{"formula": "germyl chloride", "sg": "Cmc2₁", "xc": "LDA (VWN)", "theoretical energy gap [eV]": 4.36}
{"formula": "tetragonal Nb₅Ge₃", "case": "pressurized to 10 GPa", "xc": "DFT-r2SCAN", "volume [Å³/atom]": 16.0}
{"formula": "AsFCl2", "sg": "Cm", "case": "at 1 GPa", "xc": "rev-vdW-DF2", "lattice parameter a [Å]": 5.878, "b lattice parameter [Å]": 10.41, "lattice parameter c [Å]": 4.074, "calculated density [g/cc]": 2.938, "⟨dNN⟩ [Å]": 2.036, "minimum first-shell coordination distance d_min of Cl [Å]": 2.246}
{"formula": "MgBi₂O₄", "sg": "C2/m", "case": "pressurized to 6 GPa", "xc": "DFT-PBEsol", "remark": "doubtful", "effective mass of electrons [m₀]": 0.74}
{"formula": "BiSbS₄", "sg": "P1", "case": "P1 atomic arrangement with 50% mixed pairs", "xc": "r²SCAN+D3(BJ)", "calculated density [g/cc]": 5.320, "⟨dNN⟩ [Å]": 2.379, "lattice parameter a [Å]": 7.941, "b lattice parameter [Å]": 8.039, "lattice parameter c [Å]": 9.525}
{"formula": "Ba2MnP2O8", "sg": "C2/m", "case": "-0.8% biaxial strain in the (001) plane", "xc": "DFT-HSE06", "remark": "doubtful", "hole conductivity effective mass (directional harmonic mean) [m₀]": 1.773}
{"formula": "ZrSnS₂Te₂", "sg": "P3̄m1", "xc": "DFT (LDA)", "remark": "doubtful", "electronic DOS in a window of about ±0.2 eV centered on the Fermi energy [states/eV per atom]": 0.444}
{"formula": "PdPtSe₂O₆", "sg": "P1̄", "case": "uniaxial [001] strain of -1%", "xc": "DFT-HSE06", "theoretical energy gap [eV]": 2.56}
{"formula": "ordered Ge₀.₆Sn₀.₄Se₀.₂Te₀.₈", "sg": "Imm2", "case": "+2% isotropic strain within the (001) plane", "xc": "DFT-HSE06", "volume [Å³/atom]": 29.4}
{"formula": "Cs2RbMnO4", "sg": "Imm2", "case": "spins parallel", "xc": "DFT-PBEsol", "highest spin moment of any atom [μ_B]": 1.578}
{"formula": "MnS6F2", "sg": "C2/m", "case": "spins alternating (110) planes", "xc": "PBEsol+U+SOC", "net magnetic moment μ [Bohr magnetons per atom]": 0.00}
{"formula": "Au12Zn3Sn", "sg": "P4/mmm", "xc": "DFT-PBEsol", "theoretical energy gap [eV]": 0.00}
{"formula": "rock-salt thallous chloride", "sg": "Fm3̄m", "case": "(110)-plane biaxial strain: +2%, cell clamped out of plane", "xc": "GAM", "remark": "without LO-TO splitting", "top zone-centre optical mode [1/cm]": 57, "experiment": "unstrained TlCl (Pm-3m): zone-centre TO phonon = 63 cm⁻¹ (infrared reflectivity oscillator fit)"}
{"formula": "Ti5NbAl2C4", "sg": "P3m1", "xc": "PET-OMAD-S (machine-learned potential)", "remark": "without LO-TO splitting", "top zone-centre optical mode [1/cm]": 667}
{"formula": "BaAl₂ZrO₆", "sg": "P4/mmm", "xc": "SCAN", "theoretical energy gap [eV]": 2.10}
{"formula": "Nb₆MgPd₃", "sg": "Amm2", "xc": "DFT-HSE06", "volume [Å³/atom]": 17.0}
{"formula": "MoMnPt₄Al₂", "sg": "P4mm", "xc": "MS0", "electronic DOS in a window of about ±0.4 eV centered on the Fermi energy [states/eV per atom]": 0.554, "highest spin moment of any atom [μ_B]": 3.881}
{"formula": "paramontroseite VO2", "sg": "Pnma", "case": "-2.4% biaxial strain in the (010) plane, other dimensions held", "xc": "DFT-HSE06", "highest spin moment of any atom [μ_B]": 0.805}
{"formula": "Sc₃ZrIr₂Rh₂", "sg": "P4mm", "xc": "DFT-PBEsol", "E_f [eV atom⁻¹]": -0.95}
{"formula": "MgAu₂Ga", "sg": "Fm3̄m", "case": "+0.8% isotropic strain within the (001) plane", "xc": "DFT-r2SCAN", "remark": "doubtful: the k-mesh, or the interpolation on it, may be too coarse", "strain energy Es [meV per atom]": -0.849, "direction-averaged in-plane stress σip (positive for tension) [GPa]": -0.353}
{"formula": "AgPd₂Zn", "sg": "P4/mmm", "case": "initial space group P4/mmm", "xc": "DFT-PBEsol", "E_f [eV atom⁻¹]": -0.35}
{"formula": "Mn₂HfWO₈", "sg": "Cmmm", "xc": "DFT-PBEsol", "lattice parameter a [Å]": 6.489, "b lattice parameter [Å]": 6.971, "lattice parameter c [Å]": 5.972, "calculated density [g/cc]": 7.379, "⟨dNN⟩ [Å]": 1.931}
{"formula": "NiSi2", "sg": "Fm-3m", "case": "-0.75% biaxial strain in the (001) plane", "xc": "DFT-PBEsol", "lowest optical phonon frequency at Γ (imaginary shown as negative) [1/cm]": 311.6}
{"formula": "BaTiAs2O8", "sg": "P-3", "xc": "ωB97X", "theoretical minimum vertical band gap [eV]": 10.04}